When 2H-MoS2 (P63/mmc) with P on 6.25% of the S sites (2.3×10²¹ cm⁻³) (bulk layered crystal, periodic array of neutral dopants, at the undoped r2SCAN+rVV10 lattice, no spin-orbit coupling) is calculated with r2SCAN on r2SCAN+rVV10 geometries (remark: not checked against measurements), the EV − EF (undoped host with the same number of holes in jellium) is 0.700 eV.